Calculated properties

- WNbS2Se2 [P-6m2, No. 187], at the lattice parameters of WVS2Se2: r²SCAN+D3(BJ) mean NN distance 2.486 Å, mean distance between the niobium site and the 6 closest atoms 2.553 Å
- CrGeS2 [R-3m], on the lattice of CrSnS2: DFT (PBEsol) mean NN distance 2.451 Å, mean distance between the germanium site and the 2 closest atoms 2.713 Å
- SrHg3Ga [I4mm, No. 107], under uniaxial strain of +1.5% in the [100] direction, other dimensions fixed: r2SCAN meta-GGA mean NN distance 2.846 Å, shortest Sr–neighbor distance in the first coordination shell 3.559 Å, d_max from Sr to its first coordination shell 3.806 Å
- BaAl2Sn3 [P6/mmm, No. 191], at the lattice parameters of BaGa2Sn3: r2SCAN meta-GGA mean NN distance 3.118 Å, mean distance between the aluminum site and the 6 closest atoms 2.995 Å
- ordered In0.5Ga0.5Sb [P-4m2, No. 115], +5.4% [110]/[001] shear strain: r2SCAN meta-GGA mean NN distance 2.714 Å, shortest Sb–neighbor distance in the first coordination shell 2.666 Å, d_max from Sb to its first coordination shell 2.832 Å
- Cd2HgZn3Se6 [P3m1, No. 156], at the lattice parameters of Cd2HgZn3S6: r2SCAN meta-GGA mean NN distance 2.407 Å, mean distance between the selenium site and the 4 closest atoms 2.449 Å
- ScTiW4 [F-43m, No. 216], at the lattice parameters of ScTiFe4: r2SCAN meta-GGA mean NN distance 2.597 Å, mean distance between the tungsten site and the 6 closest atoms 2.456 Å
- Zr2HfN3 [Immm, No. 71], at the lattice parameters of Zr2NbN3: r2SCAN meta-GGA mean NN distance 2.244 Å, mean distance between the hafnium site and the 6 closest atoms 2.239 Å
- 2H-NbSe2 [P63/mmc, No. 194], +3% [1-100]/[0001] shear strain: r²SCAN+D3(BJ) mean NN distance 2.595 Å, shortest Se–neighbor distance in the first coordination shell 2.594 Å, d_max from Se to its first coordination shell 2.602 Å
- ScNiC2 [Amm2], on the lattice of LaNiC2: r2SCAN meta-GGA mean NN distance 1.859 Å, mean distance between the scandium site and the 14 closest atoms 2.938 Å
- AuSn2Sb [R-3m, No. 166], +3% biaxial (0001) strain at constant perpendicular cell length: r2SCAN meta-GGA mean NN distance 2.968 Å, shortest Au–neighbor distance in the first coordination shell 2.917 Å, d_max from Au to its first coordination shell 2.917 Å
- CsCu2BiCl6 [R-3, No. 148], under uniaxial strain of -3% in the [0001] direction, other dimensions fixed: r2SCAN meta-GGA mean NN distance 2.385 Å, shortest Cu–neighbor distance in the first coordination shell 2.215 Å, d_max from Cu to its first coordination shell 2.215 Å
- ordered PtSi0.25Ge0.75 [R3m, No. 160], at the lattice parameters of Sn4SiGe3: r2SCAN meta-GGA (remark: doubtful: a control may not isolate what it is meant to, or may not be quite as described) mean NN distance 2.565 Å, mean distance between the platinum site and the 4 closest atoms 2.608 Å
- Lu2Hf2O7 [C2/m], on the lattice of La2Hf2O7: HSE06 hybrid DFT mean NN distance 2.073 Å, mean distance between the lutetium site and the 6 closest atoms 2.372 Å
- GeTiN2O [I4mm, No. 107], at the lattice parameters of HfTiN2O: r2SCAN meta-GGA mean NN distance 1.928 Å, mean distance between the germanium site and the 5 closest atoms 2.022 Å
- monoclinic WO3 [P21/c, No. 14]: r2SCAN meta-GGA (remark: doubtful: two programs disagree under PBEsol) mean NN distance 1.790 Å, shortest O–neighbor distance in the first coordination shell 1.774 Å